Calculated properties

Task: estimate the ωB97X-D3(BJ) result for gaseous Zn(iBu)⁺ (singlet, cation of: isobutylzinc).
Answer: Hirshfeld atomic charge of Zn 0.74 e and Hirshfeld charge on the isobutyl ligand 0.26 e

Q: What does r2SCAN give for an arsenic dopant on a gallium site (As_Ga) in indium gallium zinc oxide (space group R3m) (ordered approximant, net defect charge +2 e)?
A: The As self-force constant along the softest principal axis is 30.3 eV/Å², the intermediate principal on-site spring constant k_mid of arsenic is 41.9 eV/Å² and the largest eigenvalue of the on-site force-constant matrix of As is 41.9 eV/Å².

Task: estimate the r²SCAN+rVV10//rev-vdW-DF2 result for cleavage of hydrogen from surface-bound CH₃CHCHC(CH₃)O, with CH₃CCHC(CH₃)O and H both staying adsorbed, on RuAl(100) terminated by aluminum (remark: the same calculation in rev-vdW-DF2 missed its lab check).
Answer: ETS − EIS, with the adsorbed reactant as initial state 1.45 eV and apparent activation energy relative to the gas-phase reactant -1.24 eV

Task: estimate the PBE0-D3(BJ) result for gaseous Ta(NtBu)(OiPr)3.
Answer: dipole moment 0.97 D, highest occupied molecular orbital eigenvalue, ε_HOMO -6.74 eV, calculated HOMO–LUMO gap 6.50 eV, zero point energy 1106.7 kJ mol⁻¹, absolute entropy at 298 K (standard state) 691 J/(mol K) and wavenumber of the strongest IR-active mode in the harmonic approximation 1172 cm⁻¹

Q: What does rev-vdW-DF2 with HSE06 band edges give for N on O's site in HfO2 (space group P42/nmc) (with the pure elements as reservoirs) (remark: not checked against measurements)?
A: The midgap formation energy is 4.08 eV and the favoured charge state with the Fermi energy at the middle of the band gap is -1 e.

Task: estimate the rev-vdW-DF2 result for *CCCHO → *CCCO + *H over Ru(10-15).
Answer: C-H bond length in the transition state (breaking bond) 1.47 Å, modulus of the imaginary harmonic frequency of the transition structure on a rigid slab 409 cm⁻¹, q_Bader(ads) at the TS -0.95 e and ZPE difference between transition state and initial state -0.15 eV

Q: What does HISS give for an O vacancy–Cl complex near the amorphous Al₂O₃/bixbyite In₂O₃(001) interface (in bixbyite In₂O₃, 7.3 Å from interface 1) (remark: one site in one model; shallow levels aren't counted)?
A: The stable net charge for EF anywhere between Ev and Ec of bixbyite In₂O₃ is 1 e.

Q: What does ωB97M-V/SMD//B3LYP-D4 with no outer waters give for the aqueous [Ti(C₂O₄)(OH)₂(H₂O)₂] complex (distorted octahedral, singlet, ligand bound by 2 carboxyl O; ligand, in any protonation state: oxalate)?
A: The highest occupied MO energy is -10.193 eV, the E(LUMO) (may correspond to a diffuse state) is -0.048 eV, the ΔG_solv (implicit solvent) is -218.6 kJ mol⁻¹ and the dipole moment is 19.65 D.

Task: estimate the one-shot HSE06 on r²SCAN+rVV10 orbitals and geometries result for a free-standing (100) film of 6 cation layers cut from monoclinic (P21/c) Hf0.5Zr0.5O2 (Hf and Zr in alternate planes, with 1 HCl taken up on each face per 27 Å² cell) (remark: not checked against measurements; sensitive to the arrangement of H).
Answer: ionization energy shift with respect to the bare film (referenced to the bulk band edge, average of both faces) 0.87 eV

Q: What does HSE06 on r²SCAN geometries give for an O atom (bonded to 3 Ga; 2.96 Å from the defect) at interstitial H (charge -1; as a hydroxyl; nearest metals Ga at 2.5 Å, Ga at 2.5 Å, Ga at 2.7 Å, Ga at 3.0 Å and Ga at 3.1 Å) in indium gallium oxide (amorphous, 1 In per 5 Ga) (remark: such values missed their lab check; a learned potential made the glass; metals trap two of the electrons, and in HSE06 such forms are almost never as stable as charge +1; includes a lasting rearrangement of the glass; the sign means little, as η is near 1)?
A: The oxygen-17 quadrupolar coupling C_Q is -4.25 MHz.

Task: estimate the r²SCAN-D4//ωB97X-D3(BJ) result for the gas-phase DI channel e⁻ + FeO(OH) → 2e⁻ + Fe(OH)⁺ + O (remark: not checked against measurements; a ground state's spin is unsure).
Answer: thermodynamic threshold (T = 0 K) 12.63 eV

Q: What does TASK give for a Ga vacancy near the interface of Al2O3 on GaN(0001) (0.8 Å inside GaN from its Ga-polar (0001) interface with Al₂O₃ (interface 1), bonded to 3 N and 1 O) (remark: one site in one model; a metastable level in HSE06; a broken-symmetry spin state; the same calculation in HSE06 missed its lab check)?
A: The ε(0/-1) − E_VBM, GaN is 0.55 eV.

Q: What does HSE06 on r²SCAN geometries give for an O atom (neighbours Zn at 1.92 Å (which has 3 O), Zn at 1.93 Å (3 O), Zn at 1.93 Å (4 O), Zn at 2.28 Å (4 O); 3.29 Å from the defect) at an O vacancy (charge +1; the missing O was bonded to 4 Zn; nearest metals Zn at 1.8 Å, Zn at 2.3 Å, Zn at 2.5 Å, Zn at 2.7 Å and Zn at 3.1 Å) in amorphous Ga-Zn oxide (Ga:Zn = 1:5) (remark: a learned potential made the glass; it may ionize in a larger cell; this form is never the stable one in HSE06)?
A: The s contribution to the local spin moment in the PAW sphere is 0.005 electrons and the p component of the local spin magnetization in the PAW sphere is 0.029 electrons.

Task: estimate the r2SCAN result for Ti at the coincidence interface of Ru(0001) with TiN(001) (substituting on the most open Ru site, one solute atom per 1.01 nm², matched at 16:11 surface cells, rotated by 4.3°, TiN strained by 3.1% and -0.2%) (remark: not checked against measurements; an idealized interface, with no sites tried inside the TiN).
Answer: solute binding energy relative to a substitutional site in bulk Ru, negative if bound -0.48 eV

Q: What does r²SCAN ΔSCF on r²SCAN+rVV10 geometries give for a surface Ni atom (bonded to 4 Si, and to N of the adsorbate; 0.1 Å above the adsorbate-free surface's top heavy atom) beside intact adsorbed N2O on bare NiSi (010) substrate (Pnma axes, b < a, c) (surface concentration Γ = 0.89 nm⁻²) (remark: its lab check passed, but had no case like this; the thin slab distorts; the surface is metastable, as it has a lower form; at best metastable, as a reacted form is lower; a bond of the surface opens)?
A: The XPS chemical shift of Ni 2p3/2 from the substrate component is -0.78 eV, the initial-state contribution to the Ni 2p3/2 core-level shift relative to the substrate peak is -0.69 eV and the final-state contribution to the Ni 2p3/2 core-level shift relative to the substrate peak is -0.09 eV.

Task: estimate the ωB97M-V/SMD//B3LYP-D4 result for the second transition state in the aqueous cleavage of the Si-O bond of Si(CH3)2(OH)-OH (a cluster model of a low-k organosilicate) by HF (3 further explicit waters, etchant at 1 mol/L, associative path; at this point: Si-O breaks and 2 H transfers).
Answer: Wiberg bond order (WBO) of the silicon–oxygen bond to the leaving group 0.47, net atomic charge of the silicon centre from intrinsic atomic orbitals 1.71 e and intrinsic atomic orbital (IAO) charge of the departing oxygen -0.87 e